graphite (carbon) (P6₃/mmc) by revPBE+D3 → unit-cell parameter a 2.471 angstrom, lattice parameter c 6.413 angstrom; vs experimental value: a = 2.46, c = 6.71 Å (hexagonal)